First-principles data

Formula; Space group; Functional; Remark; Result
NaSmCoTaO6; Pmn21, no. 31; r2SCAN meta-GGA; 4f moments left out; total magnetic moment per atom 0.00 Bohr magnetons per atom
Cd2OTe; I-42d, no. 122; r2SCAN meta-GGA; -; "phonon mean-free-path at a normalised accumulated thermal conductivity of 0.5 at 300 K (Peierls–Boltzmann equation, r²SCAN) 45.4 nm; τ_4ph⁻¹/τ_tot⁻¹ for heat-carrying modes (r2SCAN-BTE, T = 300 K) 16.0 %"